Computed values

hydroxyl-terminated α-Al2O3(0001) (15.3 μ-OH/nm²), band of the twist of CH2 bonded to two C (the lower in wavenumber of 2 such; one mode per cell) at the reacting site after the step Ru(chd)(CO)3 → Ru(chd)(CO)2* + CO (chd = 1,3-cyclohexadiene), 1.4 nm² surface cell
functional: PBEsol
remark: not checked against measurements; the product may have lower forms
IR intensity per cell from the dynamic dipole normal to the surface: 2.8 km/mol

gas-phase dissociative ionization e⁻ + Y(NH2)(OEt)2 → Y(NH2)(OEt) + OEt⁺ (rearranged) + 2 e⁻
functional: PBE0-D3(BJ)//ωB97X-D3(BJ)
remark: not checked against measurements
thermochemical threshold Eth(0 K): 10.96 eV

Ni_6 on OH-covered monoclinic HfO2(-111) (terminal OH: 2.3 nm⁻², bridging OH: 2.3 nm⁻²), lowest-energy structure found, unreacted with the surface
functional: rev-vdW-DF2
remark: the same calculation in r2SCAN+rVV10 missed its lab check; the program warned about an electronic state
average adatom–adatom binding energy per atom of the cluster, isolated-adatom reference (positive = attractive): 0.35 eV
energy to remove one atom from the cluster as an isolated adatom: 0.70 eV
energy per atom relative to the bulk metal: 1.54 eV
E_bind per atom, free-atom reference (positive = stable): 3.33 eV
energy to split into supported clusters of 4 and 2 atoms: 1.62 eV

gas-phase silylation Ni(dmap)2 + Si2H6 → Ni(SiH3)(dmap) + SiH3OCH(CH2N(CH3)2)(CH3), dmap: 1-dimethylamino-2-propoxide
functional: ωB97X-D3(BJ)
length of the reacting Ni–O bond in the first reactant: 1.84 angstrom
Mayer bond order (MBO) of the reactive Ni–O bond in the first reactant: 1.19
Hirshfeld stockholder charge of the first reactant's nickel atom: 0.17 e
length of the reacting Si–Si bond in the second reactant: 2.33 angstrom
Si–Si Mayer BO (reacting bond of reactant 2): 0.95
Hirshfeld partial charge on Si at the reaction site of the second reactant: 0.2 e

zirconium carbide (ZrC) (space group Fm-3m), V_Zr–O complex
functional: PBEsol on rescaled r2SCAN geometries
remark: not checked against measurements; the lone vacancy reconstructs, with host C displaced off the lattice sites
common logarithm of the vacancy content per matrix atom that puts half of the O in O–vacancy complexes at 100 °C: -57.6
common logarithm of the vacancy content per matrix atom that puts half of the O in O–vacancy complexes at 400 °C: -31.5
common logarithm of the vacancy content per matrix atom that puts half of the O in O–vacancy complexes at 800 °C: -19.4

Si(100)-(2×1), with one OH and one H on each dimer, and every OH on the same side of the row, etch step (*Si)2(*SiH)Si(OH) + HBr(g) → (*Si)2SiBr(OH) + *SiH2 (HBr breaking the Si-Si dimer bond), 1.18 nm² cell
functional: r2SCAN+rVV10
remark: not checked against measurements; the surface is metastable, as it has a lower form
reaction energy with the separated reactants as the zero of energy: -1.04 eV

trimolybdenum silicide (Mo3Si) (space group Pm-3n), migration of the B interstitial
functional: RPBE on rescaled r2SCAN geometries
remark: not checked against measurements
3D migration energy barrier Em without zero-point correction: 0.36 eV
Em for 3D diffusion (incl. r2SCAN ZPE): 0.32 eV

reaction Al(N(CH3)2)3* → Al(N(CH3)2)2* + N(CH3)2* on Al/Ni-terminated NiAl(110) precovered with 3.7 PF3 per nm², supercell area of 1.64 nm²
functional: rev-vdW-DF2
remark: this method missed its lab check on clean surfaces' barriers
ETS relative to the gas-phase reactant: -0.41 eV
TS energy shift, covered minus clean surface, gas-referenced: 1.47 eV

amorphous oxide of In and Ga in the atomic ratio 2:1, Ga atom (bonded to 5 O; 2.82 Å from the defect) at interstitial H (charge -1; as a hydroxyl; nearest metals Ga at 2.5 Å, In at 2.6 Å, In at 2.7 Å, Ga at 2.8 Å and In at 3.5 Å)
functional: LAK on r2SCAN geometries
remark: such values missed their lab check; a learned potential made the glass; it may ionize in a larger cell; metals trap two of the electrons, and in HSE06 such forms are almost never as stable as charge +1; the sign means little, as η is near 1
C_Q(⁷¹Ga): 14.2 MHz

rhodium aluminide (RhAl) (space group Pm-3m), point defect Sc_Al, element-rich limits at μi = μi(pure element) or where a vacancy formation energy reaches zero, other compounds neglected
functional: optB86b-vdW on r2SCAN geometries
remark: not checked against measurements
dissolution energy of Sc from bulk Sc (Rh-rich): -2.05 eV
dissolution energy of Sc from bulk Sc (Al-rich): -0.32 eV

fluorinated (-111)-oriented slab of monoclinic HfO2 with 18.3 × 10¹⁴ fluorine atoms per cm², reaction HfH2* + F* + H2(g) → HfH3* + HF(g) at a top Hf atom (originally bonded to 6 F; already out on the surface, 6.3 Å from its lattice site), after surface restructuring, in a cell of 1.31 nm²
functional: rev-vdW-DF2//r2SCAN+rVV10
remark: not checked against measurements; includes a rearrangement of the surface; the surface has many rebuilt forms, and lower ones may exist; the surface is metastable, as it has a lower form
energy of reaction for ligand uptake: 1.62 eV

H interstitial in amorphous In-Hf-Zn-O (In:Hf:Zn = 3:1:2), electron chemical potential at the CBM, ½H2 as the reservoir
functional: HSE06 (relaxed in HSE06)
remark: a learned potential made the glass; not checked against measurements; some of its traps are shallow in r2SCAN, and may ionise in a larger cell
standard deviation of the formation energy over sites, charge state -1: 0.36 eV

additional He atom in a-W2N, ensemble average over cells
functional: r2SCAN
remark: not checked against measurements; leaves out a cell with no converged saddle; a learned potential made the glass
zero-point correction to the activation energy of permeation (from He gas): 0.10 eV
ΔZPE of the diffusion activation energy: 0.01 eV

alpha-quartz silica, Li_i–Mg_Si complex, spin-polarized, total moment 1 μB at charge state +2 and 2 μB at charge state +1, not the lowest-energy structure but a metastable one at charge state +1
functional: DD-r2SCAN
remark: it has rearranged away from the named sites; the same atoms are lower as another defect
offset ΔQ of the potential energy curve minima for charge states +2 and +1: 9.82 amu^½ Å
maximum ionic displacement between the +2 and +1 charge states: 1.11 angstrom

trisilylamine adsorbed on fluorinated rutile TiO2(110), with 5.2 terminal F and 5.2 bridging F per nm², coverage 0.87 per nm², reacted: split into Si3NH7F2 (with F2 from the surface, unbound) and H2 (unbound), 2 Si-H bonds opened and 1 H-H bond formed
functional: rev-vdW-DF2//r2SCAN+rVV10
remark: not checked against measurements; electrons probably enter the slab's conduction band, so it's sensitive to the cell and method; depends on the slab's thickness; the surface is metastable, as it has a lower form; other products may be lower
reactive adsorption energy E_ads vs. gas-phase adsorbate (more negative = stronger binding): -2.93 eV

volume diffusion of calcium in rhodium
functional: PBEsol
remark: the same calculation in r2SCAN missed its lab check
Em of the Ca–vacancy complex on Rh sites: 1.95 eV